DFT results

* monoclinic In₂Al₃N₅ [C2, No. 5]: HSE06 calculated Eg 3.02 eV
* hexagonal ZrCoZn [P6̄2m, No. 189], (101̄0) face, slab thickness = 17.6 Å: HSE06 calculated Eg 0.00 eV
* orthorhombic YbAu₃ [Pmmn, No. 59], (001) face, slab thickness = 10.4 Å: HSE06 calculated Eg 0.00 eV
* Al2SiSe [I-42d], (110) surface, 4.0 Å film: LDA electron affinity 4.16 eV
* Sr3Al2Ge4 [C2/m], (110) surface, 3.9 Å film: HSE12 electron affinity 2.38 eV
* chalcopyrite CuBSe₂, (110) face, slab thickness = 5.6 Å: r2SCAN+D3(BJ)-ATM calculated direct band gap 1.018 eV
* LaGa2Al2 [I4/mmm], Lu substituting for La, 1 in 9: PBEsol average DOS within approximately ±0.4 eV of the Fermi level 0.436 states/eV per atom
* TiTaMoAl [P4mm], (110) surface, 4.6 Å film: rev-vdW-DF2 work function Φ 5.08 eV
* hexagonal SrAl₂As₂ [P6₃/mmc, No. 194]: MACE-MPA-0 (machine-learned potential) bulk modulus K 61 GPa
* tetragonal YCu₂Ga₂ [P4/nmm, No. 129], neutral Ga on the Cu site (GaCu) (4-fold site), calculated in a cell of 30 atoms: PBEsol average DOS within approximately ±0.4 eV of the Fermi level 0.425 states/eV per atom
* trigonal GaBP₂ [P3m1, No. 156]: PET-OMat-S+D3(BJ) (machine-learned potential) bulk modulus K 110 GPa
* hexagonal Zr₃NbC₂N₂ [P6̄m2, No. 187]: PBEsol+DMFT largest long-lived d-shell local moment in the paramagnetic state 0.000 μ_B, instantaneous d-shell moment (maximum over sites) 1.654 μ_B
* Sc5Ge3 [Fmmm], Mo substituting for Sc (14-fold site), 1 in 20: PBEsol average DOS within approximately ±0.4 eV of the Fermi level 0.999 states/eV per atom
* monoclinic CePd₂In₈ [C2/m, No. 12]: PBEsol mean atomic volume 22.6 Å^3/atom
* K2ScTlI6 [R3], Ba substituting for K (site 1 of 2), 1 in 8: r2SCAN+D3(BJ)-ATM net spin magnetic moment per cell 1 μ_B, largest local magnetic moment (spin contribution) 0.258 μ_B
* tetragonal SrCuZnGe₂ [P4/nmm, No. 129]: r2SCAN+SOC formation enthalpy -0.37 eV atom⁻¹
* LaTiAlGe2 [I-4m2]: PET-OMat-S (machine-learned potential) wavenumber of the lowest-lying optical phonon at the Brillouin zone centre (negative if imaginary) 112.9 1/cm
* Cs3RbGd4Se8 [R-3m]: r2SCAN calculated Eg 1.96 eV
* monoclinic Cd₄SSe₃ [C2/m, No. 12], (010) face, slab thickness = 7.9 Å: r2SCAN calculated Eg 0.51 eV
* PbSn5Se6 [C2/m]: mBEEF formation enthalpy -0.35 eV atom⁻¹
* HfSeHBr [R3m], sheet, 1 layer: r2SCAN+SOC effective mass of electrons 1.76 m_e
* Al6P5Sb [C2], S substituting for Sb, 1 in 4: r2SCAN (remark: doubtful) substitution energy E_sub -1.09 eV
* Mg2SeS [P-4m2]: PET-OMat-S (machine-learned potential) θD^el 289.9 K
* tetragonal La₂Ir₃RhGe₄ [P4̄m2, No. 115], neutral H at an interstitial site (Hᵢ), calculated in a cell of 30 atoms: HSE06 average DOS within approximately ±0.4 eV of the Fermi level 0.399 states/eV per atom